DFT results

* β-ZrF4(100) with one added ZrF4 unit, reaction ZrI3* + F* + SiI4(g) → ZrI4* + SiFI3(g) at the added Zr atom (originally bonded to 6 F), 1.54 nm² cell: rev-vdW-DF2//r2SCAN+rVV10 (remark: not checked against measurements) reaction energy of the ligand's uptake 0.28 eV
* ZnF2(110) plus one ZnF2 unit, reaction Zn(OCH3)* + F* + Si(CH3)3(OCH3)(g) → Zn(OCH3)2* + SiF(CH3)3(g) at the added Zn atom (originally bonded to 5 F), cell area 1.65 nm²: r2SCAN+rVV10 (remark: not checked against measurements) reaction energy of the ligand's uptake -0.39 eV
* fluorinated anatase TiO2(101) at 10.3 F/nm², reaction TiI* + F* + HI(g) → TiI2* + HF(g) at a top Ti atom (originally bonded to 4 O and 2 F), cell area 1.16 nm²: HSE06-D3(BJ)//r2SCAN+rVV10 (remark: not checked against measurements; a state may be metastable) reaction energy of the ligand's uptake 0.34 eV
* fivefold-coordinated site on the α-AlF3 (01-12) surface, reaction Al* + F* + Htfac(g) → Al(tfac)* + HF(g) (tfac = trifluoroacetylacetonate) at a top Al atom (originally bonded to 5 F), cell area 1.92 nm²: HSE06-D3(BJ)//r2SCAN+rVV10 (remark: not checked against measurements) reaction energy of the ligand's uptake -1.22 eV
* fluorinated α-Al2O3(0001), with 10.2 F per nm², reaction Al* + F* + HCl(g) → AlCl* + HF(g) at a top Al atom (originally bonded to 3 F and 3 O), in a rebuilt form of the surface, 1.37 nm² cell: HSE06-D3(BJ)//r2SCAN+rVV10 (remark: not checked against measurements; the surface has many rebuilt forms, and lower ones may exist) reaction energy of the ligand's uptake -0.14 eV
* fluorinated m-HfO2(-111) with 18.3 F/nm², reaction Hf(CH3CN)* + CH3CN(g) → Hf(CH3CN)2* at a top Hf atom (originally bonded to 6 F; already out on the surface, 6.3 Å from its lattice site), 1.31 nm² cell of a rebuilt version of the surface: rev-vdW-DF2//r2SCAN+rVV10 (remark: not checked against measurements; the surface has many rebuilt forms, and lower ones may exist; the surface is metastable, as it has a lower form) reaction energy of the ligand's uptake -1.53 eV
* β-ZrF4(100) carrying one extra ZrF4 formula unit, reaction Zr(NH2)2* + F* + NH3(g) → Zr(NH2)3* + HF(g) at the added Zr atom (originally bonded to 6 F), cell area 1.54 nm²: r2SCAN+rVV10 (remark: not checked against measurements; a state may be metastable) reaction energy of the ligand's uptake 0.88 eV